Calculated properties

With r2SCAN+D4, we obtain for AuTeBr7 (space group P-1) a formation energy of -0.29 eV per atom.